Calculated properties

compound; space group; system; method; remark; result
amorphous SiO2 with 4.1 Si-CH3 per nm²; -; F atom (bonded to Si of the surface) of reacted ClF3 (split into ClF (with no bond to the surface), CH3F (with CH3 from the slab, with no bond to the surface) and F (on Si)), coverage 0.69 per nm²; PBEsol ΔSCF on r2SCAN+rVV10 geometries; "not checked against measurements; one small patch, and a learned potential made the glass; other products may be lower"; F 1s binding energy shift with respect to the mean F bonded to Cl in the free ClF3 molecule (3 atoms) -0.96 eV
the aqueous oxidation of the Cd-S bond of Cd(OH)(H2O)2-SH (a cluster model of CdS) by Br2; -; 3 further explicit waters, etchant at 1 mol/L, multistep oxidation; LC-ωPBE-D3(BJ)/SMD//B3LYP-D4; "this method missed its lab check; the metal has fewer neighbors than in many solids, so may react far more easily than its film; the metal may hold too few waters; ωB97M-V's barriers on metals are below measured ones"; "overall free-energy barrier ΔG‡ (25 °C, largest climb from the reactants or any earlier minimum) 42.4 kJ/mol; per-bond log10 TST rate (rate in s⁻¹) for 1 M etchant at T = 25 °C 5.4"
N on O's site near the interface of Al2O3 on GaN(0001); -; 4.7 Å into the amorphous Al2O3 from interface 1, the Ga face, (0001), of GaN against Al2O3, at a site bonded to 3 Al, Fermi level at the VBM of GaN, against N2 molecules and O2 molecules; HSE06; "one site in one model; not checked against measurements"; "ΔEf, charge state +1 5.14 eV; ΔEf, charge state 0 5.31 eV; ΔEf, charge state -1 6.35 eV"
a Ga dangling bond (backed by two As and one O) near the interface of Al2O3 on cation-terminated In0.5Ga0.5As(001); -; 0.5 Å into the In0.5Ga0.5As from interface 1, the upper cation-terminated (001) face of In0.5Ga0.5As against Al2O3, total charge 0, reaction: among the atoms of Ga• + HCl, a step that breaks As-In, In-O, O-Al and Cl-H and forms In-O, In-Cl, Ga-H and Al-O; RPBE; "one path at one site in one model; a more direct path may be much lower; an end point may not be fully relaxed; the reactants have a lower arrangement; not checked against measurements"; Ea (forward) 0.07 eV
amorphous In-Ga oxide (In:Ga = 1:5); -; "O atom (bonded to 3 Ga; 3.79 Å from the defect) at interstitial H (charge +1; as a hydroxyl; nearest metals Ga at 2.4 Å, Ga at 2.5 Å, Ga at 2.7 Å, Ga at 2.7 Å and In at 3.5 Å)"; LAK on r2SCAN geometries; "such values missed their lab check; a learned potential made the glass; includes a lasting rearrangement of the glass"; ¹⁷O QCC (C_Q) 5.36 MHz
amorphous In-Ga oxide (In:Ga = 1:2); -; "O atom (neighbours Ga at 1.85 Å (which has 4 O), Ga at 1.87 Å (4 O), In at 2.28 Å (6 O); 2.34 Å from the defect) at an O vacancy holding one H (charge +1; as H on metal; the missing O was bonded to 1 In and 2 Ga; nearest metals Ga at 1.9 Å, In at 2.3 Å, Ga at 2.5 Å, Ga at 2.8 Å and Ga at 3.5 Å)"; LAK ΔSCF on r2SCAN geometries; "not checked against measurements; a learned potential made the glass; without the cell's charged background, about 0.2 eV higher per unit of positive charge"; XPS chemical shift ΔEb of the O 1s level relative to its mean in the defect-free film 0.09 eV
gaseous Sn(NMe2)4; -; name: tetrakis(dimethylamido)tin (TDMASn); binary-encounter-Bethe (BEB) theory on Hartree-Fock orbitals with an ωB97M-V threshold; this method missed its lab check; total electron-impact ionization cross section at the peak 34.7 Å²
diamond (C); -; interstitial C paired with interstitial C, charge -1, C1 symmetry, local vibrational mode: the 4th highest of 9 found about its light atoms; r2SCAN; -; ¹²C→¹³C isotope shift of the harmonic frequency with both defect C atoms substituted -30.6 cm-1
bare Ta(110); -; "Si atom (in C3H9Si; bonded to 3 C, and to 3 Ta of the surface) of the adsorbed product of the step SiHMe3 → SiMe3* + H*, coverage 0.81 per nm²"; r2SCAN ΔSCF on r2SCAN+rVV10 geometries; "not checked against measurements; the product may have lower forms"; "core-level Si 2p3/2 binding-energy shift (relative to Si bonded to H and 3 C in gaseous SiHMe3, after adding the adsorbate-free surface's work function) -1.29 eV; initial-state part of the Si 2p3/2 shift (relative to Si bonded to H and 3 C in gaseous SiHMe3, after adding the adsorbate-free surface's work function) 1.58 eV; final-state (screening) part of the Si 2p3/2 shift (relative to Si bonded to H and 3 C in gaseous SiHMe3, after adding the adsorbate-free surface's work function) -2.87 eV"
amorphous mixed oxide of indium, gallium and zinc in the atomic proportions 2:3:1; -; "Zn atom (bonded to 5 O; 3.33 Å from the defect) at an O vacancy holding one H (charge -1; as H on metal; the missing O was bonded to 1 In, 2 Ga and 1 Zn; nearest metals In at 1.6 Å, Ga at 2.0 Å, Ga at 2.1 Å, Zn at 2.7 Å and Ga at 3.5 Å)"; HSE06 on r2SCAN geometries; "such values missed their lab check; a learned potential made the glass; it may ionize in a larger cell; metals trap two of the electrons, and in HSE06 such forms are almost never as stable as charge +1"; ⁶⁷Zn quadrupole coupling C_Q (eQV_zz/h) 17.3 MHz
adsorbed Ni monomer on compressively strained Cu(111) (1.5%, biaxial); -; -; transition-state theory on RPBE with r2SCAN+rVV10's prefactor; "not checked against measurements; functionals disagree on its spin; only a scale, as the barrier is under 3 kT"; "single-path hopping rate in the most favorable direction at 25 °C 5.4e+11 s⁻¹; single-path hopping rate in the most favorable direction at 100 °C 7.1e+11 s⁻¹; single-path hopping rate in the most favorable direction at 250 °C 9.8e+11 s⁻¹; single-path hopping rate in the most favorable direction at 400 °C 1.2e+12 s⁻¹"
4H-SiC; P63mc; Ge on Si's site next to a vacancy of C, on the hexagonal site of Si and the quasi-cubic site of C, net spin 1 μB at charge +1 and 0 μB at charge 0; HSE06; such values missed their lab check; "reorganization energy in charge state +1, from the optimized geometry of charge state 0 0.67 eV; Huang-Rhys parameter for charge state +1, from the relaxed geometry of charge state 0 18; effective phonon energy at charge +1, +1/0 configuration coordinate 35 meV; reorganization energy in charge state 0, from the optimized geometry of charge state +1 0.64 eV; Huang-Rhys parameter for charge state 0, from the relaxed geometry of charge state +1 16; effective phonon energy at charge 0, +1/0 configuration coordinate 37 meV"